{"formula": "zinc blende ZnO with Li on 8.33% of the cation sites and Al on 8.33% of the cation sites", "case": "stress-free, one quasi-random Zn40Li4Al4O48 cell", "xc": "r2SCAN+rVV10", "average Bader charge of Zn [e]": 1.28, "average Bader charge of Al [e]": 2.56, "average Bader charge of Li [e]": 0.89, "average Bader charge of O [e]": -1.35}
{"formula": "monoclinic (P21/c) ZrO2 with Zn on 3.12% of the cation sites and compensating vacancies on 1.56% of the O sites", "case": "clamped to the polar phase's (001) plane at +2% biaxial strain, in its own lowest orientation, one quasi-random Zr31ZnO63 cell", "xc": "r2SCAN+rVV10", "average Bader charge of Zn [e]": 1.37, "average Bader charge of Zr [e]": 2.68, "average Bader charge of O [e]": -1.34}